First-principles data

We ran rev-vdW-DF2 on the elementary step Rh(cyclo[C(CHCH3)CHCHCHCH])(CHD)* → Rh(CHD)* + cyclo[C(CHCH3)CHCHCHCH]* over Rh(111) (chd: 1,3-cyclohexadiene) (remark: the barrier may be far too high, as the path may not begin at the reactant's lowest pose; the saddle is mainly another motion than the bond's breaking) and found that its stretched Rh-C bond length in the TS geometry (bond breaking) is 2.20 Å, its imaginary frequency of the transition state (magnitude, rigid slab) is 94 cm-1, its transition-state net Bader charge of the adsorbate is -0.26 e and its ΔE_ZPE‡ for the forward reaction is -0.09 eV.